Task: estimate the ωB97M-V/SMD//B3LYP-D4 with 12 explicit outer waters and a learned potential's vibrations result for the aqueous conversion of [As(PO4)(OH)2]²⁻ (trigonal pyramidal, singlet, ligand bound by 1 phosphoryl O) to [AsO(HPO4)(OH)]²⁻ (trigonal pyramidal, singlet, ligand bound by 1 phosphoryl O, protonated at phosphoryl O) (balanced by liquid water; ligand, in any protonation state: phosphate) (remark: not checked against measurements; unsure by about 10 kJ/mol).
Answer: standard Gibbs energy change at 25 °C 19.0 kJ/mol